Q: What does PBEsol give for GeSi3O8 (C2) (-1% uniaxial strain along [010])?
A: The lattice parameter along the a axis is 7.122 Å, the b is 7.039 Å, the c lattice constant is 7.007 Å, the mass per unit volume is 2.693 g/cm³, the mean distance to the closest neighbouring atom is 1.634 Å and the minimum first-shell coordination distance d_min of Ge is 1.741 Å.

Q: What does PBE give for Bi₄Nb₃Ta (Pmm2) (uniaxial strain ∥ [001]: -1%)?
A: The lattice parameter along the a axis is 3.853 Å, the b is 3.867 Å, the c lattice constant is 12.45 Å, the mass per unit volume is 11.60 g/cm³, the mean distance to the closest neighbouring atom is 2.885 Å and the minimum first-shell coordination distance d_min of Bi is 2.881 Å.

Task: estimate the PBEsol result for Ga₂InPSb₂ (Imm2) (uniaxial strain ∥ [100]: +2.4%).
Answer: lattice parameter along the a axis 4.347 Å, b 4.279 Å, c lattice constant 17.89 Å, mass per unit volume 5.278 g/cm³, mean distance to the closest neighbouring atom 2.572 Å and minimum first-shell coordination distance d_min of In 2.577 Å

Task: estimate the r2SCAN result for In6PAs5 (Cm) (-1.5% biaxial strain in the (100) plane).
Answer: lattice parameter along the a axis 18.96 Å, b 4.234 Å, c lattice constant 8.470 Å, mass per unit volume 5.483 g/cm³, mean distance to the closest neighbouring atom 2.605 Å and minimum first-shell coordination distance d_min of As 2.620 Å

Task: estimate the PBEsol result for MgO₂Zn (P3m1) (uniaxial strain ∥ [0001]: -1%).
Answer: lattice parameter along the a axis 3.278 Å, c lattice constant 5.079 Å, mass per unit volume 4.276 g/cm³, mean distance to the closest neighbouring atom 1.972 Å, minimum first-shell coordination distance d_min of O 1.964 Å and longest O bond length in the first coordination shell 1.987 Å

Q: What does PBE give for GeN₂OSi (Cc) (at 4 gigapascals)?
A: The lattice parameter along the a axis is 9.110 Å, the b is 5.594 Å, the c lattice constant is 4.985 Å, the mass per unit volume is 3.784 g/cm³, the mean distance to the closest neighbouring atom is 1.709 Å and the minimum first-shell coordination distance d_min of Si is 1.644 Å.

Task: estimate the PBEsol result for lanthanum ferrite (Pm-3m) (at 3 gigapascals).
Answer: lattice parameter along the a axis 3.790 Å, mass per unit volume 7.406 g/cm³, mean distance to the closest neighbouring atom 2.052 Å and average distance from the Fe site to its 6 nearest neighbors 1.895 Å
Experimentally, LaFeO3 (orthorhombic, Pnma) at ambient pressure has a density of 6.63 g/cm³.

Q: What does PBE give for Ge₄NbTi (F222)?
A: The lattice parameter along the a axis is 5.053 Å, the b is 8.700 Å, the c lattice constant is 8.886 Å, the mass per unit volume is 7.333 g/cm³, the mean distance to the closest neighbouring atom is 2.650 Å and the minimum first-shell coordination distance d_min of Nb is 2.669 Å.

Q: What does r2SCAN give for Ge₅Si₂Sn (P3m1) (P3m1 ordering, 20% unlike pairs)?
A: The lattice parameter along the a axis is 4.036 Å, the c lattice constant is 13.29 Å, the mass per unit volume is 4.766 g/cm³ and the mean distance to the closest neighbouring atom is 2.440 Å.

Q: What does PBE give for potassium tetrafluoropalladate(II) (I4/mmm) (-1% (001) biaxial strain)?
A: The lattice parameter along the a axis is 4.343 Å, the c lattice constant is 13.15 Å, the mass per unit volume is 3.490 g/cm³, the mean distance to the closest neighbouring atom is 2.274 Å, the minimum first-shell coordination distance d_min of K is 2.603 Å and the longest K bond length in the first coordination shell is 3.083 Å.

Task: estimate the r2SCAN result for In4N3Sb (P3m1) (at 2 GPa).
Answer: lattice parameter along the a axis 3.457 Å, c lattice constant 14.88 Å, mass per unit volume 6.718 g/cm³, mean distance to the closest neighbouring atom 2.235 Å and average distance from the In site to the atoms in its nearest-neighbour shell 2.143 Å

Task: estimate the PBEsol result for W3GeSi5 (Cm).
Answer: lattice parameter along the a axis 8.511 Å, b 3.221 Å, c lattice constant 9.670 Å, mass per unit volume 10.35 g/cm³, mean distance to the closest neighbouring atom 2.601 Å and angle between the a and c axes of the conventional cell 112.2 degrees

Task: estimate the PBEsol result for tetragonal barium titanate (P4mm).
Answer: lattice parameter along the a axis 3.968 Å, c lattice constant 4.070 Å, mass per unit volume 6.044 g/cm³ and mean distance to the closest neighbouring atom 2.089 Å
In the lab, BaTiO3 (P4mm) shows a = 3.994, c = 4.038 Å (tetragonal, powder, X-ray diffraction) and a density of 6.02 g/cm³ (300 K).

Task: estimate the PBEsol result for dinickel germanide (Pnma).
Answer: lattice parameter along the a axis 5.047 Å, b 3.787 Å, c lattice constant 7.184 Å, mass per unit volume 9.191 g/cm³ and mean distance to the closest neighbouring atom 2.359 Å

Q: What does PBEsol give for MnZn3SeTe3 (Amm2) (at 1 GPa)?
A: The lattice parameter along the a axis is 4.232 Å, the b is 8.355 Å, the c lattice constant is 11.92 Å, the mass per unit volume is 5.618 g/cm³, the mean distance to the closest neighbouring atom is 2.527 Å and the minimum first-shell coordination distance d_min of Te is 2.582 Å.

Task: estimate the PBE result for AgGeN (P6₃mc).
Answer: lattice parameter along the a axis 3.031 Å, c lattice constant 11.04 Å, mass per unit volume 7.354 g/cm³ and mean distance to the closest neighbouring atom 2.254 Å

Q: What does PBE give for gold?
A: The lattice parameter along the a axis is 4.155 Å, the mass per unit volume is 18.24 g/cm³, the mean distance to the closest neighbouring atom is 2.938 Å, the minimum first-shell coordination distance d_min of Au is 2.938 Å and the longest Au bond length in the first coordination shell is 2.938 Å.
In experiments on it, a = 4.07 Å (fcc, 298 K) and the density is 19.3 g/cm³ (native gold).

Task: estimate the PBEsol result for In5P4Sb (R3m).
Answer: lattice parameter along the a axis 4.241 Å, c lattice constant 52.21 Å, mass per unit volume 5.020 g/cm³, mean distance to the closest neighbouring atom 2.568 Å, minimum first-shell coordination distance d_min of P 2.530 Å and longest P bond length in the first coordination shell 2.578 Å

Q: What does PBE give for HfMo₂N₆W₃ (C2/m) (at 6 gigapascals)?
A: The lattice parameter along the a axis is 14.85 Å, the b is 2.881 Å, the c lattice constant is 5.763 Å, the mass per unit volume is 13.55 g/cm³, the mean distance to the closest neighbouring atom is 2.175 Å and the minimum first-shell coordination distance d_min of Mo is 2.163 Å.

Q: What does PBE give for ZrTi2MoN4 (R3m) (at 3 GPa)?
A: The lattice parameter along the a axis is 3.070 Å, the c lattice constant is 30.13 Å, the mass per unit volume is 6.867 g/cm³, the mean distance to the closest neighbouring atom is 2.151 Å, the minimum first-shell coordination distance d_min of Ti is 2.111 Å and the longest Ti bond length in the first coordination shell is 2.156 Å.

Task: estimate the PBEsol result for zinc metasilicate (Imm2) (-1.2% (100) biaxial strain).
Answer: lattice parameter along the a axis 2.769 Å, b 10.73 Å, c lattice constant 5.798 Å, mass per unit volume 5.455 g/cm³, mean distance to the closest neighbouring atom 1.817 Å and minimum first-shell coordination distance d_min of O 1.752 Å
In the lab, unstrained ZnSiO3 (amorphous) shows a density of 3.86 g/cm³ (glass).

Q: What does PBE give for Cu₃Ni₃Sn₂ (Pm) (at 6 gigapascals)?
A: The lattice parameter along the a axis is 5.287 Å, the b is 4.270 Å, the c lattice constant is 5.332 Å, the mass per unit volume is 9.519 g/cm³, the mean distance to the closest neighbouring atom is 2.552 Å and the minimum first-shell coordination distance d_min of Ni is 2.546 Å.

Q: What does r2SCAN give for spinel CdLu₂S₄?
A: The lattice parameter along the a axis is 11.08 Å, the mass per unit volume is 5.774 g/cm³, the mean distance to the closest neighbouring atom is 2.591 Å, the minimum first-shell coordination distance d_min of Lu is 2.681 Å and the longest Lu bond length in the first coordination shell is 2.681 Å.
As measured, CdLu2S4 (Fd-3m) has a = 11 Å (spinel) and a density of 5.91 g/cm³ (spinel, calculated from lattice parameters).

Q: What does r2SCAN give for cubic silver oxide (at 2 gigapascals)?
A: The lattice parameter along the a axis is 4.718 Å, the mass per unit volume is 7.328 g/cm³ and the mean distance to the closest neighbouring atom is 2.043 Å.
In experiments on Ag2O (C3 (cuprite type), Pn-3m) at ambient pressure, a = 4.74 Å (diffraction). In experiments on Ag2O (Pn-3m) at ambient pressure, the density is 7.143 g/cm³.

Q: What does rev-vdW-DF2 give for Ge2SSe (Pmn21) (+0.8% biaxial strain in the (010) plane)?
A: The lattice parameter along the a axis is 3.819 Å, the b is 10.78 Å, the c lattice constant is 4.388 Å, the mass per unit volume is 4.713 g/cm³, the mean distance to the closest neighbouring atom is 2.517 Å and the minimum first-shell coordination distance d_min of S is 2.443 Å.

Q: What does PBEsol give for Ni2Si (P-62m) (at 5 GPa)?
A: The lattice parameter along the a axis is 6.356 Å, the c lattice constant is 2.684 Å, the mass per unit volume is 7.716 g/cm³, the mean distance to the closest neighbouring atom is 2.307 Å and the average distance from the Ni site to the atoms in its nearest-neighbour shell is 2.422 Å.
In the lab, Ni2Si (orthorhombic, Pnma) at ambient pressure shows a density of 7.23 g/cm³.

Q: What does PBE give for Ge₂HfRu₂Sr (Pmn2₁) (uniaxial strain ∥ [010]: -1%)?
A: The lattice parameter along the a axis is 4.437 Å, the b is 7.331 Å, the c lattice constant is 7.141 Å, the mass per unit volume is 8.773 g/cm³, the mean distance to the closest neighbouring atom is 2.609 Å and the minimum first-shell coordination distance d_min of Ru is 2.496 Å.

Q: What does PBEsol give for Al₂N₇Sc₃Y₂ (R3m)?
A: The lattice parameter along the a axis is 3.171 Å, the c lattice constant is 54.25 Å, the mass per unit volume is 4.900 g/cm³, the mean distance to the closest neighbouring atom is 2.219 Å, the minimum first-shell coordination distance d_min of Y is 2.338 Å and the longest Y bond length in the first coordination shell is 2.344 Å.

Q: What does PBEsol give for Li₂NbO₆Ta (C2) (uniaxial strain ∥ [010]: +1%)?
A: The lattice parameter along the a axis is 5.021 Å, the b is 9.691 Å, the c lattice constant is 5.043 Å, the mass per unit volume is 5.307 g/cm³, the mean distance to the closest neighbouring atom is 1.976 Å and the minimum first-shell coordination distance d_min of Nb is 1.945 Å.

Q: What does PBEsol give for CHfNNb (P3m1)?
A: The lattice parameter along the a axis is 3.100 Å, the c lattice constant is 5.381 Å, the mass per unit volume is 11.03 g/cm³ and the mean distance to the closest neighbouring atom is 2.220 Å.

Q: What does r2SCAN give for AgCu (P3m1)?
A: The lattice parameter along the a axis is 2.769 Å, the c lattice constant is 8.801 Å, the mass per unit volume is 9.739 g/cm³, the mean distance to the closest neighbouring atom is 2.606 Å, the minimum first-shell coordination distance d_min of Cu is 2.490 Å and the longest Cu bond length in the first coordination shell is 2.769 Å.
Measurements on AgCu (amorphous) find a density of 9.75 g/cm³ (metallic glass).

Task: estimate the PBE result for PbSnO2 (R3m).
Answer: lattice parameter along the a axis 3.798 Å, c lattice constant 18.26 Å, mass per unit volume 7.818 g/cm³, mean distance to the closest neighbouring atom 2.227 Å, minimum first-shell coordination distance d_min of Pb 2.432 Å and longest Pb bond length in the first coordination shell 2.432 Å